| crystal | symmetry | case | method | remark | result |
|---|---|---|---|---|---|
| α-Al2O3 | R-3c | C on Al's site next to Y on Al's site | HSE06 hybrid DFT | the host may rearrange around C_Al–Y_Al(+3) | binding energy (positive if they attract) (Fermi level at the valence band's top) 0.22 eV |
| Ca11Bi10(1 0 1) surface | No. 139 | outermost layer half a plane of Ca, subsurface Ca and, on the other side, outermost layer half a plane of Ca, subsurface 2 Bi | r²SCAN+rVV10 | - | mean surface energy 0.70 J/m²; mean tensile surface stress averaged over directions 0.8 N/m |
| InGaZnO4 | P2/m | Ti migration by the interstitial mechanism, ordered crystalline, charge +4 | HSE06 hybrid DFT | In r2SCAN a form with the displaced host atom further from the guest, or the host further rearranged, lies up to 0.9 eV below the lowest compact form | migration barrier (along [0 1 0]) 1.54 eV |
| 4H-carborundum | No. 186 | phosphorus on the carbon site adjacent to the fluorine interstitial (P_C–F_i) | r2SCAN meta-GGA | P_C–F_i(+2) is lower with its parts further apart | binding energy (positive if they attract) (P_C(+1) + F_i(+1) → P_C–F_i(+2)) -0.07 eV |